Simulation summary

HSE06@PBE predicts that a 2D form of AlCdInS4 (bilayer, one layer rotated by 180°, S over deeper-lying S) (remark: doubtful) has an ionization potential of 5.7 eV.
WC gives Ag2CuIn (space group Pmm2) (remark: doubtful: it includes the strain energy of another functional's geometry) a formation energy of 0.1 eV per atom.
GGA-PBEsol predicts that PtS2Se2Sn (space group Cm, monoclinic) ((1+1) SL) (remark: doubtful) has a hole mass (harmonic mean over directions) of 0.427 m_e.
LDA predicts that Na2Sb2S3Te (space group Cm) has a mean electron effective mass of 0.20 electron masses.